Simulation summary

formula; symmetry; method; thermal pressure at 300 K (a) [MPa/K]; thermal pressure at 300 K (b) [MPa/K]; thermal pressure at 300 K (c) [MPa/K]
Ag2GaAlO4; P-3m1, No. 164; r²SCAN; 4.0; 4.0; 3.6